Calculated properties

Task: estimate the r²SCAN on r²SCAN+rVV10 geometries result for a free-standing 6-cation-layer (0001) slab of hexagonal P-3m1 La<sub>2</sub>O<sub>3</sub> (indexed on a 3.9 × 3.9 × 6.1 Å cell, 2×2 cell, bare, doped with 2 N for O and 1 O vacancy per 53 Å² cell, dopants in the second cation layer) (remark: the same calculation in r2SCAN+rVV10 missed its lab check).
Answer: segregation energy from the film's middle (negative if favorable) 0.109 eV per N